DFT results

AgTe2(210) surface [Pa-3]
functional: r2SCAN meta-GGA
E_surf: 0.3 J/m2

Au5Pd5Mn2 [C2/m]
functional: r2SCAN meta-GGA
ρ: 14.10 g/cm³
formation energy with respect to competing phases: 9 meV/atom
cohesive energy (E_coh): 3.95 eV/atom
total DOS at the Fermi energy: 0.29 per eV per atom

CaGeTe2 [Pm]
functional: phonons at Γ and the response to a field (r²SCAN)
static dielectric constant used in AMSET: 23.1
polar phonon effective energy ħω_eff: 20 meV

Ga6Ca5O14 [Cmc21]
functional: PBE0
ε_∞: 3.06
lowest zone-center optical phonon frequency: 60 cm^-1
highest phonon frequency at Γ with the non-analytical term correction: 808 cm^-1

Cd2CaTe3 [Cc]
functional: HSE06 hybrid DFT
calculated smallest direct band-gap energy E_g,dir: 2.30 eV

Ni4CuSe8(311) surface [F-43m]
functional: r2SCAN meta-GGA
E_surf: 0.5 J/m2

Sn2Co(301) surface [I4/mcm]
functional: r2SCAN meta-GGA
E_surf: 0.8 J/m2

BiInSr [Pnma]
functional: r2SCAN meta-GGA
remark: only rough, in a semimetal
ω_p,mid/ω_p,max (principal values): 0.83